According to TM, a V_{Pd}^{0} center (site 2 of 4) in Mg2TiPd9 (space group P4/mmm) (48-atom cell, chemical potentials of the pure elements) (remark: doubtful: it includes the strain energy of another functional's geometry) has an E_f of 1.7 eV.

At the DFT (LDA) level, a V_{In}^{0} center in wurtzite InN (space group P63mc) (36-atom cell, In-rich growth conditions) (remark: doubtful: it includes the strain energy of another functional's geometry) shows an E_f of 6.8 eV.